Simulation summary

At the SevenNet-0 (machine-learned potential) level, LiFeSe2 (space group P63mc) shows a Hill shear modulus of 18.71 GPa, an isotropic Young's modulus in the Voigt–Reuss–Hill (VRH) scheme of 50.53 GPa, a ΔE relative to I41/amd of -58.14 meV atom⁻¹, a Hill-averaged Poisson ratio of 0.350, an isotropic aggregate V_P of 3.917 km s⁻¹ and a v_t (polycrystal) of 1.881 km s⁻¹.
At the BEEF-vdW level, Ti4PbSiN2 (space group P-6m2) shows an E_f of -0.96 eV atom⁻¹.
At the HSE12 level, C10H6Te2 (space group P-1) (at 0.5 GPa) shows a computed energy gap of 2.90 eV.
At the DD-r2SCANH level, Sn6H16O4P2 (space group P-1) shows a computed energy gap of 3.78 eV.
At the SevenNet-l3i5+D3(BJ) (machine-learned potential) level, C4H12Br4FeP (space group F-43m) ((001) biaxial strain, ε = -1%) shows a lowest ω_opt(Γ) (< 0 if imaginary) of 38.64 cm-1.
At the r2SCAN meta-GGA level, LuMgSn2 (space group P4/nmm) shows an E_f of -0.43 eV atom⁻¹.
According to GFN1-xTB (tight binding), Ir8Pt (space group I4/mmm) has a Hill shear modulus of 78.26 GPa, an isotropic Young's modulus in the Voigt–Reuss–Hill (VRH) scheme of 206.7 GPa, an elastic constant C11 of 289.7 GPa, an elastic constant C12 of 142.2 GPa, an elastic constant C13 of 137.5 GPa and an elastic constant C33 of 315.4 GPa.
At the r2SCAN meta-GGA level, Ba4SnGe3O12 (space group P1) ((001) biaxial strain, ε = +2%) (remark: doubtful: two programs disagree under PBEsol) shows an energy difference ΔE with respect to the unstrained lattice of 3.930 meV atom⁻¹.
According to GW (G0W0 from HSE06), BaPb2Te3 (space group P-3m1) (+1% biaxial (0001) strain at constant perpendicular cell length) has a lowest photon energy hν with α ≥ 10 μm⁻¹ of 2.476 eV, an optical reflectivity at a wavelength of 589 nm of 37.16 %, a n at 589 nm of 4.122, an optical constant k at λ = 589 nm of 0.041, a n at 193 nm of 0.846 and an optical constant k at λ = 193 nm of 1.288.
According to PET-OMAD-S (machine-learned potential), Sc8Ru6CoRh (space group Cmmm) (under uniaxial strain of +4.5% in the [010] direction) has an atomic volume of 16.0 Å^3/atom.
According to DFT-LDA, TiCoPtZn (space group F-43m) (on the lattice of TiCoNiZn) has a net spin moment of 0.00 μB/atom.
According to HISS, lanthanum scandate (space group P2/c) (cell parameters taken from LaLuO3) (remark: doubtful) has a hole effective mass m_h* harmonically averaged over directions of 1.406 mₑ.
At the DFT-LDA level, FeCo2Rh (space group I-4m2) (cell parameters taken from FeIr2Rh) shows an orbital contribution to the magnetic moment of the most magnetic element of 0.079 Bohr magnetons.
At the PET-OMat-S (machine-learned potential) level, NbPt8 (space group I4/mmm) shows an elastic constant C44 of 105.8 GPa, a Hill-averaged Poisson ratio of 0.356, an isotropic aggregate V_P of 4.260 km s⁻¹, a v_t (polycrystal) of 2.014 km s⁻¹ and a θ_D^el of 269.2 K.
At the r2SCAN+SOC level, Cs2NaZnF6 (space group Fm-3m) (-1% biaxial strain in the (111) plane) shows an energy difference ΔE with respect to the unstrained lattice of 0.830 meV atom⁻¹ and an avg. in-plane stress (+ = tension) of -0.867 GPa.
At the r2SCAN meta-GGA level, Ru3CuGa4 (space group R-3m) (at 12 GPa) shows a relative volume change of -5.176 %.
According to GGA-PBEsol, K2GeF6 (space group Fm-3m) has an E_f of -2.78 eV atom⁻¹. Experiment gives K2GeF6 (P-3m1) a formation enthalpy of -2603 kJ/mol (298 K).
According to AM05, MoF3 (space group Pm-3m) has a net spin moment of 0.73 μB/atom.
At the r2SCAN meta-GGA level, CsCl-type CoSi (space group Pm-3m) (-1.5% biaxial strain in the (001) plane) shows a volumetric mass density of 6.948 g cm⁻³, an average nearest-neighbor distance of 2.382 Å, a shortest Co nearest-neighbour distance of 2.382 Å, a longest Co bond length in the first coordination shell of 2.382 Å and a lattice strain Δd/d_0 of the (001) planes of 1.697 %. Experimentally, unstrained CoSi (cubic, P213) has a density of 6.6 g/cm³.
At the GGA-PBEsol level, BaMgCu2P2 (space group P-3m1) ((10-10) biaxial strain, ε = -3%) shows a N(E) within ~0.2 eV of E_F of 0.102 states/eV per atom, an energy difference ΔE with respect to the unstrained lattice of 15.06 meV atom⁻¹ and an avg. in-plane stress (+ = tension) of -4.441 GPa.
At the PBEsol+DMFT level, PdZnO2 (space group R-3m) shows a long-time d-shell moment in the paramagnet (maximum over sites) of 0.076 Bohr magnetons, a max. d-shell μ_inst of 0.945 Bohr magnetons and a quasiparticle mass enhancement of 1.075.
According to HSE06 hybrid DFT, Na4MgSi2Se6 (space group C2) has an atomic volume of 23.6 Å^3/atom.
At the r2SCAN-L level, Ca2I3Br (space group P-3m1) (remark: doubtful) shows an effective mass of electrons of 0.46 mₑ.
According to GGA-PBEsol, Sr2HfPbO6 (space group R3) has a Hill shear modulus of 45.55 GPa, an isotropic Young's modulus in the Voigt–Reuss–Hill (VRH) scheme of 122.8 GPa, an elastic constant C11 of 251.7 GPa, an elastic constant C12 of 120.9 GPa and an elastic constant C13 of 88.33 GPa.